Computed values

crystal  case  functional  remark  result
monoclinic hafnium dioxide  complex of Hf-site Si and Hf-site W (Si(Hf)–W(Hf)), charge 0, spin 1, about C1 symmetry, nucleus: O with 1 W at 2.05 Å and 2 Hf at 2.07 to 2.13 Å, 2.05 Å from the atom with the most spin  r²SCAN on HSE06 geometries  in a test radical the isotropic part was over 25% off the all-electron value  isotropic ¹⁷O hyperfine coupling a -1.29 MHz; axial ¹⁷O hyperfine coupling b (A∥ = a + 2b) 1.88 MHz
α-aluminium oxide  Al-site Tc (Tc(Al)), charge +3, spin 1/2, about C1 symmetry, nucleus: O with 1 Tc at 1.85 Å and 3 Al at 1.93 to 2.13 Å, 1.85 Å from the atom with the most spin  DFT-HSE06  -  isotropic ¹⁷O hyperfine coupling a -6.46 MHz; axial ¹⁷O hyperfine coupling b (A∥ = a + 2b) -19.2 MHz; net spin on the atom (in its Voronoi cell) 0.102 electrons; net s spin on the atom (in its PAW sphere) 0.001 electrons; net p spin on the atom (in its PAW sphere) 0.075 electrons